Simulation summary

r2SCAN-L run on MgPdGa (P-62m) finished: average DOS within approximately ±0.4 eV of the Fermi level = 0.364 states/eV per atom
LDA (VWN) run on Ag12BiSbSn2 (I4/mmm, #139) finished: average DOS within approximately ±0.4 eV of the Fermi level = 0.287 states/eV per atom
r2SCAN+rVV10 run on Au4Ba2In3Sb (C222, #21), Pb substitutional on In (5-fold site), 1 in 9 finished: average DOS within approximately ±0.4 eV of the Fermi level = 0.498 states/eV per atom
WC run on Al2Au4MgSc (R-3m, #166) finished: average DOS within approximately ±0.4 eV of the Fermi level = 0.389 states/eV per atom
HSE run on HfIn7Pt12 (P3m1, #156), far pair finished: average DOS within approximately ±0.4 eV of the Fermi level = 0.198 states/eV per atom
OFR2 run on Hf2Si (dihafnium silicide) (I4/mcm, #140), Cu substitutional on Hf, 1 in 16 finished: average DOS within approximately ±0.4 eV of the Fermi level = 0.586 states/eV per atom
MGGAC run on Ga6PtSr (P4/mmm, #123), neutral antisite Ga on the Pt sublattice, 32-atom cell (remark: doubtful) finished: average DOS within approximately ±0.4 eV of the Fermi level = 0.239 states/eV per atom
GGA-PBEsol run on In3IrLa3Sn2 (P-62m, #189), Y substitutional on La, 11.1% Y finished: average DOS within approximately ±0.4 eV of the Fermi level = 0.400 states/eV per atom
GGA-PBEsol run on L12 NbRu3, As substitutional on Ru, 1 in 24 finished: average DOS within approximately ±0.4 eV of the Fermi level = 0.998 states/eV per atom
r²SCAN run on HfOsP (P31m, #157), neutral antisite Os on the Hf sublattice, 27-atom cell finished: average DOS within approximately ±0.4 eV of the Fermi level = 0.378 states/eV per atom
GGA-PBEsol run on Sr3YZn4 (P4/mmm, #123), neutral Zn vacancy defect (5-fold site), 32-atom cell finished: average DOS within approximately ±0.4 eV of the Fermi level = 0.729 states/eV per atom
HSE run on AsBGaSb (Pmm2, #25) finished: average DOS within approximately ±0.4 eV of the Fermi level = 0.022 states/eV per atom
GAM run on InPtRh2 (P4/mmm, #123), Cd substitutional on In, 1 in 8 finished: average DOS within approximately ±0.4 eV of the Fermi level = 0.985 states/eV per atom
rev-vdW-DF2 run on AsAu4Ge3Sr2 (P-4m2, #115), neutral Ge vacancy defect (4-fold site), 30-atom cell finished: average DOS within approximately ±0.4 eV of the Fermi level = 0.391 states/eV per atom
GGA-PBEsol run on In2S (indium(I) sulfide) (P21/m, #11) finished: average DOS within approximately ±0.4 eV of the Fermi level = 0.259 states/eV per atom, Voigt–Reuss–Hill shear modulus = 21.26 GPa, VRH-averaged elastic modulus E = 54.74 GPa, polycrystalline Poisson's ratio ν (Hill average) = 0.288, longitudinal wave velocity of the polycrystalline aggregate = 3.428 km/s, S-wave velocity of the polycrystalline material = 1.872 km/s
GGA-PBEsol run on In3Pd2 (P-3m1, #164), Pb substitutional on In (6-fold site), 1 in 18 finished: average DOS within approximately ±0.4 eV of the Fermi level = 0.294 states/eV per atom
HSE12 run on L12 GeNi3 (remark: doubtful: the average over energy may be far from the value at the Fermi level itself, and can even change the other way) finished: average DOS within approximately ±0.4 eV of the Fermi level = 0.390 states/eV per atom
LDA run on Cu3Au-type MgPt3 finished: average DOS within approximately ±0.4 eV of the Fermi level = 0.746 states/eV per atom, Voigt–Reuss–Hill shear modulus = 100.2 GPa, VRH-averaged elastic modulus E = 262.3 GPa, elastic stiffness constant C11 = 318.1 GPa, elastic stiffness constant C12 = 184.4 GPa, elastic stiffness constant C44 = 131.4 GPa
r²SCAN run on Ba2Mg3Si4 (C2/m, #12), Al substitutional on Mg (site 2 of 3), 16.7% Al finished: average DOS within approximately ±0.4 eV of the Fermi level = 0.289 states/eV per atom
GGA-PBEsol run on BiGaGe2 (I-42d, #122), As substitutional on Ge, 1 in 16 finished: average DOS within approximately ±0.4 eV of the Fermi level = 0.212 states/eV per atom
GGA-PBEsol run on CCrNTi (P-1, #2), neutral antisite C on the N sublattice, 32-atom cell (remark: doubtful: the cells may be in different spin or electronic states, so their differences needn't come from the stated change) finished: average DOS within approximately ±0.4 eV of the Fermi level = 0.460 states/eV per atom, net spin magnetization integrated over the cell = 0.069 Bohr magnetons, largest local spin magnetic moment μ_spin = 1.659 Bohr magnetons
HISS run on La2Ir4GeAs3 (P-4m2) finished: average DOS within approximately ±0.4 eV of the Fermi level = 0.317 states/eV per atom
GGA-PBEsol run on Y2PdGa7 (C222), Hf substituting for Y, 1 in 6 (remark: doubtful: it relaxed to a cell whose proportions differ from the given one's by over 8%) finished: average DOS within approximately ±0.4 eV of the Fermi level = 0.347 states/eV per atom
HSE run on HfZnAl2 (P4/mmm), Cd substituting for Zn, 1 in 8 finished: average DOS within approximately ±0.4 eV of the Fermi level = 0.213 states/eV per atom
rev-vdW-DF2 run on filled skutterudite LaRu4As12 (Im-3) finished: average DOS within approximately ±0.4 eV of the Fermi level = 0.415 states/eV per atom
HSE run on Pt5Ta4Zn (P4/mmm, #123), Pd substitutional on Pt (site 1 of 3), 20% Pd finished: average DOS within approximately ±0.4 eV of the Fermi level = 0.391 states/eV per atom
GGA-PBEsol run on Co4Fe3Pt (I4/mmm, #139), neutral antisite Pt on the Co sublattice, 32-atom cell finished: average DOS within approximately ±0.4 eV of the Fermi level = 0.837 states/eV per atom, DOS spin polarization near EF = -45.35 %, net spin magnetization integrated over the cell = 59.98 Bohr magnetons, largest local spin magnetic moment μ_spin = 2.881 Bohr magnetons
r²SCAN run on Al4Fe3Mn (P4/mmm, #123), Co substitutional on Fe (site 2 of 2), 1 in 12 (remark: doubtful: the cells may be in different spin or electronic states, so their differences needn't come from the stated change) finished: average DOS within approximately ±0.4 eV of the Fermi level = 0.637 states/eV per atom, DOS spin polarization near EF = -33.92 %, net spin magnetization integrated over the cell = 20.24 Bohr magnetons, largest local spin magnetic moment μ_spin = 3.072 Bohr magnetons
TASK run on PdSe2 (Pa-3), Mo substituting for Pd, 1 in 8 finished: average DOS within approximately ±0.4 eV of the Fermi level = 0.540 states/eV per atom
r²SCAN run on As2CaCu4 (R-3m, #166), Hg substitutional on Cu (next to 4 As and 6 Cu), 1 in 16 finished: average DOS within approximately ±0.4 eV of the Fermi level = 0.178 states/eV per atom
HSE run on Al6Cu3Ni2Pt (P4mm, #99) finished: average DOS within approximately ±0.4 eV of the Fermi level = 0.193 states/eV per atom
HSEsol run on B4Ta3 (Immm, #71), Pb substitutional on Ta (7-fold site), 1 in 15 finished: average DOS within approximately ±0.4 eV of the Fermi level = 0.229 states/eV per atom